compound; symmetry; system; functional; remark; substitutional energy [eV]
ordered Sn0.5Ge2Si0.5N4; I-4; Al substituting for Ge (AlGe), site fraction 1/8; r²SCAN; -; -1.47
Hf2Zr2Al3; P6/mmm; Ta substituting for Zr (TaZr), site fraction 1/12; WC; doubtful: it includes the strain energy of another functional's geometry; 0.78